Relaxed structures from a DFT study of a Ga vacancy near the interface of pseudomorphic Al0.25Ga0.75N on GaN(0001)

They can include metastable forms and reference structures, such as a clean host or a free molecule. Learned potentials proposed many of the starting structures, and made any amorphous part.

A periodic cell (Al40Ga279N320, charge -2, net moment 1 μB), relaxed in HSE06:
639
Lattice="12.7344 11.0283 0 -12.7344 11.0283 0 0 0 25.7721" pbc="T T T"
N -0.002 1.84 0.712
N -4.778 4.595 0.711
N -1.591 4.594 0.708
N 1.588 4.592 0.707
N 4.776 4.594 0.71
N -6.368 7.353 0.667
N -3.186 7.355 0.705
N -0.002 7.352 0.658
N 3.182 7.355 0.705
N 6.366 7.352 0.664
N -11.142 10.108 0.713
N -7.962 10.108 0.712
N -4.776 10.109 0.708
N -1.596 10.109 0.7
N 1.592 10.109 0.699
N 4.772 10.108 0.705
N 7.96 10.109 0.71
N 11.139 10.108 0.713
N -9.552 12.866 0.668
N -6.369 12.869 0.711
N -3.187 12.868 0.661
N -0.002 12.87 0.7
N 3.182 12.868 0.658
N 6.367 12.87 0.707
N 9.55 12.866 0.667
N -4.779 15.623 0.711
N -1.592 15.623 0.708
N 1.588 15.623 0.706
N 4.777 15.623 0.708
N -3.185 18.383 0.712
N -0.002 18.38 0.668
N 3.182 18.382 0.712
Ga -3.185 3.672 1.339
Ga 3.181 3.672 1.338
Ga -4.78 6.437 1.34
Ga -1.589 6.438 1.336
Ga 1.584 6.437 1.331
Ga 4.778 6.437 1.336
Ga -6.367 9.185 1.34
Ga -3.184 9.191 1.349
Ga -0.002 9.186 1.332
Ga 3.179 9.192 1.346
Ga 6.364 9.185 1.336
Ga -7.965 11.95 1.34
Ga -11.139 11.95 1.34
Ga -4.77 11.95 1.339
Ga -1.598 11.95 1.332
Ga 1.594 11.951 1.332
Ga 4.768 11.952 1.332
Ga 7.961 11.951 1.338
Ga 11.136 11.95 1.34
Ga -3.184 14.698 1.339
Ga -0.001 14.703 1.349
Ga 3.182 14.699 1.336
Ga -4.783 17.464 1.34
Ga -1.589 17.462 1.34
Ga 1.586 17.462 1.341
Ga 4.78 17.464 1.34
Ga -0.002 20.212 1.34
Ga -0.002 3.678 1.351
Ga -9.552 9.189 1.353
Ga 9.548 9.19 1.353
Ga -6.369 14.704 1.353
Ga 6.366 14.705 1.351
N -3.185 3.674 3.293
N -0.002 3.676 3.3
N 3.182 3.674 3.293
N -4.777 6.436 3.293
N -1.593 6.434 3.285
N 1.588 6.431 3.28
N 4.776 6.434 3.288
N -9.552 9.19 3.303
N -6.368 9.189 3.293
N -3.186 9.19 3.292
N -0.004 9.188 3.276
N 3.18 9.192 3.291
N 6.366 9.188 3.288
N 9.548 9.19 3.303
N -11.143 11.948 3.295
N -7.962 11.948 3.294
N -4.775 11.949 3.291
N 7.959 11.949 3.292
N 11.139 11.948 3.294
N -1.598 11.951 3.277
N 1.591 11.951 3.276
N 4.775 11.951 3.28
N -6.369 14.705 3.302
N -3.186 14.703 3.292
N -0.002 14.707 3.293
N 3.182 14.705 3.285
N 6.366 14.706 3.3
N -4.781 17.463 3.294
N -1.593 17.462 3.294
N 1.588 17.461 3.294
N 4.777 17.463 3.293
N -0.002 20.216 3.295
Ga -0.002 1.839 3.935
Ga -4.776 4.598 3.936
Ga -1.594 4.601 3.937
Ga 1.59 4.599 3.935
Ga 4.772 4.597 3.935
Ga -6.366 7.352 3.94
Ga -3.18 7.355 3.939
Ga -0.001 7.356 3.935
Ga 3.177 7.351 3.924
Ga 6.362 7.354 3.939
Ga -11.145 10.109 3.936
Ga -7.958 10.109 3.936
Ga -4.772 10.109 3.938
Ga -1.591 10.112 3.933
Ga 1.581 10.116 3.935
Ga 4.772 10.115 3.925
Ga 7.953 10.111 3.935
Ga 11.141 10.109 3.936
Ga -9.552 12.867 3.939
Ga -6.366 12.864 3.936
Ga -3.18 12.864 3.939
Ga -0.002 12.863 3.933
Ga 3.18 12.865 3.935
Ga 6.362 12.866 3.935
Ga 9.548 12.868 3.939
Ga -4.775 15.623 3.936
Ga -1.591 15.62 3.938
Ga 1.591 15.618 3.94
Ga 4.77 15.622 3.937
Ga -3.186 18.378 3.936
Ga -0.001 18.377 3.94
Ga 3.182 18.377 3.937
N -0.002 1.835 5.889
N -4.774 4.598 5.889
N -1.594 4.594 5.887
N 1.59 4.591 5.887
N 4.771 4.597 5.889
N 0.003 7.342 5.865
N 3.177 7.348 5.871
N -6.366 7.354 5.891
N -3.18 7.356 5.889
N 6.36 7.355 5.892
N -11.145 10.108 5.89
N -7.961 10.109 5.889
N -4.776 10.111 5.887
N -1.598 10.119 5.864
N 1.581 10.116 5.87
N 4.775 10.116 5.871
N 7.954 10.11 5.889
N 11.14 10.108 5.89
N -9.553 12.865 5.891
N -6.37 12.867 5.889
N -3.189 12.87 5.887
N -0.011 12.868 5.864
N 3.193 12.869 5.865
N 6.369 12.869 5.887
N 9.549 12.865 5.89
N -4.779 15.626 5.889
N -1.594 15.624 5.888
N 1.59 15.619 5.889
N 4.774 15.626 5.887
N -3.188 18.38 5.89
N -0.002 18.379 5.892
N 3.182 18.379 5.89
Ga -3.183 3.679 6.529
Ga -0.004 3.679 6.528
Ga 3.179 3.678 6.529
Ga -4.768 6.439 6.531
Ga -1.581 6.443 6.541
Ga 1.582 6.44 6.526
Ga 4.761 6.439 6.53
Ga -9.552 9.187 6.529
Ga -6.362 9.193 6.53
Ga -3.166 9.2 6.543
Ga 3.153 9.208 6.481
Ga 6.353 9.197 6.53
Ga 9.545 9.19 6.528
Ga -11.145 11.946 6.528
Ga -7.959 11.947 6.529
Ga -4.772 11.947 6.53
Ga -1.583 11.943 6.53
Ga 7.953 11.949 6.529
Ga 11.14 11.947 6.528
Ga 4.764 11.953 6.526
Ga -6.37 14.706 6.528
Ga -3.183 14.703 6.53
Ga 0 14.685 6.543
Ga 3.181 14.69 6.541
Ga 6.365 14.708 6.529
Ga -4.783 17.463 6.53
Ga -1.595 17.456 6.53
Ga 1.591 17.451 6.531
Ga 4.777 17.46 6.53
Ga -0.003 20.215 6.528
Ga -0.003 9.194 6.579
Ga 1.588 11.948 6.579
N -0.128 9.098 8.423
N 3.406 9.061 8.39
N 1.607 12.106 8.423
N -3.19 3.663 8.483
N -0.004 3.664 8.485
N 3.179 3.671 8.484
N -4.775 6.436 8.484
N -1.608 6.392 8.486
N 1.582 6.416 8.479
N 4.77 6.423 8.485
N -9.555 9.191 8.485
N -6.377 9.198 8.483
N -3.212 9.199 8.489
N 6.37 9.195 8.485
N 9.548 9.193 8.485
N -11.145 11.943 8.483
N -7.962 11.948 8.483
N 7.956 11.947 8.483
N 11.14 11.943 8.483
N -4.781 11.954 8.483
N -1.597 11.951 8.477
N 4.784 11.963 8.479
N -6.372 14.704 8.485
N -3.193 14.709 8.483
N -0.023 14.728 8.49
N 3.21 14.741 8.486
N 6.373 14.713 8.485
N -4.784 17.465 8.484
N -1.603 17.471 8.483
N 1.59 17.465 8.484
N 4.782 17.477 8.483
N -0.003 20.218 8.483
Ga -0.003 1.833 9.12
Ga -4.771 4.601 9.118
Ga -1.6 4.587 9.122
Ga 1.582 4.594 9.121
Ga 4.77 4.59 9.121
Ga 3.15 7.315 9.148
Ga -6.36 7.361 9.116
Ga -3.168 7.363 9.109
Ga -0.008 7.391 9.109
Ga 6.354 7.357 9.118
Ga -11.147 10.107 9.119
Ga -7.961 10.11 9.12
Ga -4.776 10.113 9.12
Ga -1.532 10.095 9.105
Ga 7.956 10.113 9.122
Ga 11.141 10.107 9.12
Ga 4.789 10.156 9.148
Ga 0.042 12.824 9.105
Ga -9.553 12.865 9.117
Ga -6.365 12.864 9.119
Ga -3.169 12.859 9.114
Ga 3.146 12.855 9.108
Ga 6.362 12.876 9.12
Ga 9.545 12.862 9.118
Ga -4.777 15.624 9.119
Ga -1.596 15.625 9.12
Ga 1.591 15.606 9.109
Ga 4.779 15.637 9.121
Ga -3.191 18.381 9.12
Ga -0.003 18.375 9.115
Ga 3.182 18.376 9.118
N -0.002 1.831 11.079
N -4.772 4.597 11.079
N -1.598 4.587 11.082
N 1.592 4.591 11.08
N 4.772 4.592 11.079
N -3.185 7.349 11.075
N -0.006 7.337 11.075
N 3.184 7.338 11.088
N -6.367 7.356 11.073
N 6.364 7.352 11.075
N -11.147 10.11 11.078
N -7.961 10.111 11.079
N -4.784 10.113 11.081
N -1.596 10.111 11.077
N 4.787 10.115 11.088
N 7.958 10.11 11.08
N 11.144 10.109 11.078
N -9.553 12.864 11.073
N -6.369 12.863 11.078
N -3.185 12.868 11.073
N -0.003 12.87 11.077
N 3.193 12.879 11.075
N 6.369 12.867 11.08
N 9.549 12.862 11.074
N -4.776 15.625 11.078
N -1.6 15.63 11.081
N 1.593 15.628 11.075
N 4.778 15.634 11.082
N -3.187 18.38 11.079
N -0.002 18.381 11.072
N 3.182 18.38 11.078
N 1.602 10.103 11.275
Ga -3.186 3.673 11.714
Ga -0.003 3.676 11.702
Ga 3.18 3.675 11.713
Ga -4.773 6.439 11.709
Ga -1.586 6.438 11.706
Ga 1.578 6.442 11.715
Ga 4.772 6.435 11.717
Ga -9.552 9.189 11.701
Ga -6.365 9.191 11.713
Ga -3.172 9.196 11.691
Ga 0.034 9.205 11.672
Ga 3.155 9.206 11.696
Ga 6.362 9.19 11.717
Ga 9.548 9.19 11.703
Ga -11.142 11.947 11.713
Ga -7.961 11.948 11.713
Ga -4.768 11.948 11.71
Ga -1.579 11.941 11.701
Ga 1.596 11.91 11.671
Ga 7.955 11.949 11.714
Ga 11.138 11.947 11.714
Ga 4.759 11.954 11.715
Ga -6.368 14.703 11.702
Ga -3.182 14.699 11.71
Ga 0.001 14.692 11.691
Ga 3.182 14.697 11.706
Ga 6.366 14.707 11.701
Ga -4.782 17.462 11.713
Ga -1.592 17.46 11.712
Ga 1.589 17.457 11.708
Ga 4.779 17.465 11.713
Ga -0.001 20.214 11.713
N -0.004 14.712 13.65
N -3.186 3.637 13.678
N 3.183 3.638 13.678
N -0.001 3.672 13.655
N -1.568 6.441 13.678
N 1.561 6.446 13.683
N 4.81 6.442 13.68
N -4.808 6.45 13.676
N -0.025 9.139 13.694
N -9.553 9.191 13.652
N -6.371 9.157 13.677
N -3.192 9.189 13.65
N 3.216 9.171 13.682
N 6.376 9.154 13.681
N 9.553 9.191 13.654
N -11.114 11.963 13.677
N -7.991 11.964 13.677
N -4.747 11.965 13.677
N -1.625 11.966 13.676
N 1.623 11.994 13.694
N 4.748 11.966 13.683
N 7.989 11.964 13.678
N 11.112 11.963 13.678
N -6.367 14.701 13.653
N -3.186 14.671 13.676
N 3.187 14.679 13.677
N 6.368 14.706 13.654
N -4.805 17.478 13.677
N -1.564 17.483 13.677
N 1.561 17.482 13.675
N 4.805 17.484 13.677
N -0.001 20.184 13.677
Ga 1.591 10.11 14.212
Ga -0.001 1.84 14.29
Ga -4.778 4.596 14.287
Ga -1.593 4.594 14.287
Ga 1.589 4.596 14.289
Ga 4.777 4.592 14.289
Al -6.367 7.354 14.274
Ga -3.182 7.356 14.283
Al -0.006 7.355 14.273
Ga 3.185 7.353 14.294
Al 6.366 7.351 14.276
Ga -11.142 10.108 14.289
Ga -7.961 10.108 14.288
Ga -4.772 10.108 14.284
Ga -1.59 10.104 14.279
Ga 4.775 10.106 14.294
Ga 7.96 10.108 14.29
Ga 11.141 10.108 14.29
Al -9.552 12.866 14.276
Ga -6.366 12.866 14.288
Al -3.179 12.864 14.27
Ga 0.005 12.867 14.279
Al 3.177 12.869 14.273
Ga 6.363 12.868 14.288
Al 9.548 12.865 14.276
Ga -4.777 15.621 14.287
Ga -1.59 15.622 14.284
Ga 1.589 15.62 14.282
Ga 4.775 15.624 14.286
Ga -3.185 18.382 14.289
Al -0.001 18.38 14.274
Ga 3.182 18.381 14.287
N -0.001 1.87 16.25
N -4.805 4.578 16.249
N -1.563 4.574 16.249
N -0.002 7.343 16.177
N -6.368 7.353 16.173
N -3.185 7.387 16.247
N 6.367 7.351 16.175
N -11.113 10.091 16.249
N -7.991 10.092 16.249
N -4.748 10.092 16.247
N -1.628 10.094 16.25
N 1.623 10.091 16.224
N 11.112 10.091 16.25
N -9.552 12.864 16.174
N -6.369 12.9 16.249
N -3.187 12.868 16.171
N -0.005 12.906 16.25
N 3.19 12.872 16.177
N 9.551 12.865 16.174
N -4.807 15.606 16.248
N -1.564 15.608 16.247
N 1.561 15.608 16.247
N 4.807 15.609 16.249
N -3.185 18.416 16.249
N -0.001 18.381 16.172
N 3.182 18.417 16.248
N 1.561 4.572 16.25
N 4.805 4.574 16.25
N 3.184 7.378 16.257
N 4.753 10.095 16.257
N 7.991 10.092 16.251
N 6.37 12.903 16.25
Ga -3.185 3.668 16.847
Al -0.001 3.675 16.844
Ga 3.183 3.667 16.848
Ga -4.782 6.439 16.845
Ga -1.585 6.437 16.845
Ga 1.583 6.435 16.847
Ga 4.781 6.436 16.849
Al -9.552 9.19 16.844
Ga -6.367 9.183 16.846
Al -3.183 9.191 16.84
Ga 0.006 9.186 16.824
Al 3.177 9.193 16.826
Ga 6.366 9.182 16.849
Al 9.55 9.19 16.845
Ga 1.598 11.944 16.823
Ga -11.136 11.951 16.849
Ga -7.966 11.951 16.848
Ga -4.768 11.951 16.845
Ga -1.598 11.951 16.84
Ga 4.768 11.953 16.846
Ga 7.965 11.951 16.848
Ga 11.134 11.951 16.849
Al -6.368 14.703 16.844
Ga -3.184 14.695 16.845
Al -0.001 14.703 16.84
Ga 3.183 14.697 16.845
Al 6.367 14.706 16.843
Ga -4.784 17.465 16.848
Ga -1.586 17.465 16.846
Ga 1.584 17.464 16.846
Ga 4.782 17.466 16.846
Ga -0.001 20.209 16.848
N -0.001 3.674 18.739
N -9.552 9.191 18.739
N -3.187 9.189 18.737
N 3.183 9.19 18.73
N 9.551 9.19 18.74
N -6.368 14.703 18.739
N -0.001 14.707 18.737
N 6.367 14.705 18.738
N -3.185 3.638 18.808
N 3.183 3.637 18.808
N -1.562 6.45 18.807
N 1.558 6.449 18.808
N 4.809 6.45 18.809
N -4.81 6.452 18.806
N -6.369 9.153 18.807
N -0.001 9.152 18.796
N 6.369 9.151 18.81
N -11.111 11.965 18.808
N -7.993 11.966 18.808
N -4.745 11.966 18.806
N -1.627 11.967 18.805
N 1.624 11.966 18.796
N 4.744 11.967 18.808
N 7.991 11.966 18.808
N 11.109 11.965 18.809
N -3.185 14.667 18.806
N 3.183 14.67 18.806
N -4.808 17.48 18.808
N -1.56 17.481 18.807
N 1.558 17.482 18.806
N 4.807 17.482 18.807
N -0.001 20.181 18.808
Ga -0.001 1.845 19.41
Ga -4.783 4.592 19.408
Ga -1.587 4.591 19.408
Ga 1.584 4.591 19.408
Ga 4.781 4.591 19.409
Al -6.368 7.352 19.407
Ga -3.185 7.36 19.406
Al -0.001 7.354 19.4
Ga 3.182 7.362 19.402
Al 6.367 7.352 19.408
Ga -11.137 10.105 19.41
Ga -7.966 10.105 19.409
Ga -4.769 10.105 19.406
Ga -1.597 10.105 19.398
Ga 1.597 10.106 19.395
Ga 4.766 10.105 19.402
Ga 7.965 10.105 19.409
Ga 11.135 10.105 19.41
Al -9.551 12.866 19.409
Ga -6.367 12.873 19.408
Al -3.184 12.866 19.405
Ga 0.001 12.872 19.398
Al 3.181 12.866 19.4
Ga 6.366 12.874 19.408
Al 9.55 12.866 19.409
Ga -4.782 15.619 19.408
Ga -1.586 15.619 19.406
Ga 1.584 15.62 19.406
Ga 4.781 15.62 19.407
Ga -3.184 18.388 19.409
Al -0.001 18.38 19.408
Ga 3.183 18.388 19.408
N -6.369 7.352 21.298
N -0.002 7.352 21.293
N 6.367 7.352 21.299
N -9.552 12.865 21.3
N -3.186 12.867 21.296
N 3.182 12.867 21.293
N 9.55 12.866 21.299
N -0.001 18.381 21.299
N -0.001 1.874 21.369
N -4.808 4.577 21.367
N -1.561 4.575 21.367
N 1.558 4.575 21.368
N 4.806 4.575 21.368
N -3.186 7.389 21.366
N 3.183 7.389 21.363
N -11.111 10.09 21.37
N -7.993 10.091 21.369
N -4.745 10.091 21.366
N -1.626 10.09 21.361
N 1.623 10.091 21.359
N 4.742 10.09 21.363
N 7.991 10.091 21.369
N 11.109 10.09 21.37
N -6.369 12.903 21.368
N -0.001 12.905 21.361
N 6.367 12.904 21.367
N -4.809 15.605 21.368
N -1.561 15.606 21.366
N 1.558 15.606 21.366
N 4.807 15.606 21.367
N -3.185 18.418 21.369
N 3.182 18.418 21.368
Ga -3.185 3.668 21.971
Al -0.001 3.676 21.972
Ga 3.182 3.667 21.971
Ga -4.784 6.438 21.97
Ga -1.585 6.438 21.967
Ga 1.583 6.438 21.966
Ga 4.781 6.438 21.968
Al -9.552 9.19 21.974
Ga -6.368 9.182 21.971
Al -3.184 9.191 21.967
Ga -0.001 9.183 21.962
Al 3.182 9.191 21.965
Ga 6.365 9.182 21.969
Al 9.55 9.19 21.973
Ga -11.136 11.951 21.973
Ga -7.967 11.951 21.972
Ga -4.769 11.952 21.969
Ga -1.6 11.951 21.964
Ga 1.598 11.951 21.962
Ga 4.766 11.952 21.965
Ga 7.965 11.952 21.971
Ga 11.134 11.951 21.973
Al -6.368 14.704 21.972
Ga -3.185 14.696 21.969
Al -0.001 14.704 21.968
Ga 3.182 14.695 21.967
Al 6.366 14.705 21.971
Ga -4.784 17.465 21.971
Ga -1.585 17.465 21.971
Ga 1.583 17.466 21.971
Ga 4.782 17.466 21.971
Ga -0.001 20.209 21.973
N -3.185 3.636 23.927
N 3.183 3.636 23.927
N -0.002 3.675 23.864
N -4.812 6.453 23.926
N -1.559 6.452 23.923
N 1.556 6.452 23.922
N 4.809 6.452 23.925
N -9.552 9.19 23.867
N -6.369 9.151 23.927
N -3.186 9.19 23.86
N -0.002 9.151 23.919
N 3.182 9.19 23.858
N 6.366 9.15 23.925
N 9.55 9.19 23.866
N -11.11 11.967 23.929
N -7.995 11.967 23.929
N -4.743 11.967 23.925
N -1.628 11.968 23.92
N 1.625 11.968 23.919
N 4.74 11.968 23.922
N 7.993 11.967 23.927
N 11.107 11.967 23.929
N -6.368 14.704 23.865
N -3.185 14.666 23.925
N -0.002 14.706 23.86
N 3.183 14.666 23.923
N 6.366 14.705 23.864
N -4.81 17.481 23.928
N -1.559 17.482 23.928
N 1.556 17.482 23.927
N 4.808 17.482 23.927
N -0.001 20.179 23.93
Ga -0.001 1.843 24.533
Ga -4.781 4.593 24.532
Ga -1.589 4.593 24.53
Ga 1.586 4.593 24.529
Ga 4.778 4.593 24.531
Al -6.368 7.352 24.541
Ga -3.185 7.358 24.528
Al -0.002 7.353 24.534
Ga 3.182 7.358 24.527
Al 6.366 7.352 24.539
Ga -11.139 10.106 24.534
Ga -7.964 10.106 24.533
Ga -4.772 10.107 24.53
Ga -1.597 10.107 24.525
Ga 1.594 10.107 24.524
Ga 4.768 10.107 24.527
Ga 7.961 10.107 24.531
Ga 11.136 10.107 24.534
Al -9.552 12.866 24.542
Ga -6.368 12.871 24.532
Al -3.185 12.866 24.537
Ga -0.001 12.871 24.525
Al 3.182 12.867 24.534
Ga 6.365 12.872 24.529
Al 9.549 12.867 24.541
Ga -4.781 15.621 24.532
Ga -1.588 15.62 24.53
Ga 1.586 15.62 24.529
Ga 4.778 15.621 24.53
Ga -3.185 18.385 24.533
Al -0.001 18.38 24.542
Ga 3.182 18.385 24.533
